Computed values

harmonic transition-state theory on RPBE//rev-vdW-DF2 gives cleavage of chlorine from surface-bound Si2Cl6, with SiCl2SiCl3 and Cl both staying adsorbed, on TaSi2(10-12) terminated by silicon a log10 of the backward rate constant in s⁻¹ (300 °C, per site at unit coverages) of 0.2 and a log10 of the reaction probability per collision from the gas (300 °C) of -15.4.
harmonic transition-state theory on optB88-vdW//rev-vdW-DF2 predicts that the reaction TiCpCl3* → TiCpCl2* + Cl* on Si-terminated C49-TiSi2(021) (axes a < c < b) (remark: the same calculation in rev-vdW-DF2 missed its lab check on barriers; the surface itself rearranges; DFT didn't follow the whole path) has a log10 of the backward rate constant in s⁻¹ (300 °C, per site at unit coverages) of -4.0.
harmonic transition-state theory on r²SCAN+rVV10//rev-vdW-DF2 gives the reaction H2O* + O* → 2 OH* on Mo/Si-terminated tetragonal MoSi2(110) (remark: the same calculation in rev-vdW-DF2 missed its lab check on barriers) a log10 of the backward rate constant in s⁻¹ (300 °C, per site at unit coverages) of 11.5.
harmonic transition-state theory on r²SCAN+rVV10//rev-vdW-DF2 gives the Langmuir–Hinshelwood reaction between Mo(NH<sub>2</sub>)(OH)* and H* giving Mo(NH<sub>2</sub>)* and H<sub>2</sub>O* on Mo/N-terminated beta-Mo<sub>2</sub>N(001) (remark: the same calculation in rev-vdW-DF2 missed its lab check on barriers; a much lower path may exist) a log10 of the backward rate constant in s⁻¹ (300 °C, per site at unit coverages) of 8.2.
harmonic transition-state theory on rev-vdW-DF2 predicts that scission of TiF* into Ti* and F* on a Ti<sub>5</sub>Si<sub>3</sub>(0001) surface exposing both Si and Ti (remark: this method missed its lab check on barriers; the program warned about an electronic state) has a log10 of the backward rate constant in s⁻¹ (300 °C, per site at unit coverages) of 4.1.
harmonic transition-state theory on optB88-vdW//rev-vdW-DF2 gives the elementary step AlH(CH<sub>3</sub>)<sub>2</sub>F* + RhF<sub>5</sub>* → Rh(CH<sub>3</sub>)F<sub>5</sub>* + AlH(CH<sub>3</sub>)F* on Al/Rh-terminated RhAl(110) (remark: the same calculation in rev-vdW-DF2 missed its lab check on barriers; only an estimate, as no saddle converged) a log10 of the backward rate constant in s⁻¹ (300 °C, per site at unit coverages) of 11.8.
harmonic transition-state theory on RPBE//rev-vdW-DF2 gives the reaction between adsorbed Al(CH<sub>3</sub>CH(CH<sub>2</sub>)CH<sub>3</sub>)2 and adsorbed TaBr<sub>5</sub> yielding Al(CH<sub>3</sub>CH(CH<sub>2</sub>)CH<sub>3</sub>)2Br and TaBr<sub>4</sub> adsorbates on aluminum-terminated Al<sub>3</sub>Ta(110) a log10 of the backward rate constant in s⁻¹ (300 °C, per site at unit coverages) of -0.5.
harmonic transition-state theory on rev-vdW-DF2 predicts that the reaction Cu(hfac)(vtms)* → Cu(vtms)* + hfac* on Cu(111) (hfac: hexafluoroacetylacetonate, vtms: vinyltrimethylsilane, SiC5H12) (remark: this method missed its lab check on barriers; a lower minimum than the products' lies just after the saddle) has a log10 of the backward rate constant in s⁻¹ (300 °C, per site at unit coverages) of 13.1.
harmonic transition-state theory on RPBE//rev-vdW-DF2 gives CH<sub>4</sub>* decomposition into CH<sub>3</sub>* and H* on rhodium (111) precovered with 7.9 CH<sub>3</sub> nm⁻² (A = 1.01 nm²) (remark: the layer rearranges into a higher form than its reference, and a lower one may exist; the barrier may be too high, as the path starts above the reactants' lowest state; the search may have missed a lower arrangement of the layer) a log10 of the backward rate constant in s⁻¹ (300 °C, per site at unit coverages) of 10.4.
harmonic transition-state theory on rev-vdW-DF2 gives the reaction Cu(C2H5)* → Cu* + C2H5* on Al-terminated θ-CuAl2(001) (remark: this method missed its lab check on barriers; the surface itself rearranges) a log10 of the backward rate constant in s⁻¹ (300 °C, per site at unit coverages) of 8.1.
harmonic transition-state theory on RPBE//rev-vdW-DF2 predicts that the reaction Pt(CH3)2(cod)* → Pt(CH3)2* + cod* on Si-terminated PtSi(011) (axes b < a < c) (cod: 1,5-cyclooctadiene) (remark: a pose with a barely broken bond is lower; it probably has a faster way to split; DFT didn't follow the whole path; the saddle is mainly another motion than the bond's breaking) has a log10 of the backward rate constant in s⁻¹ (300 °C, per site at unit coverages) of -8.7.
harmonic transition-state theory on r²SCAN+rVV10//rev-vdW-DF2 gives Al(C<sub>2</sub>H<sub>5</sub>)(CH<sub>3</sub>)* → Al(C<sub>2</sub>H<sub>5</sub>)* + CH<sub>3</sub>* on Al-terminated γ-TiAl(110) (remark: the same calculation in rev-vdW-DF2 missed its lab check on barriers; no saddle, as the path falls straight to the products; the slab's lower magnetic state isn't used; a reactant or product has no intact minimum) a log10 of the backward rate constant in s⁻¹ (300 °C, per site at unit coverages) of 11.3.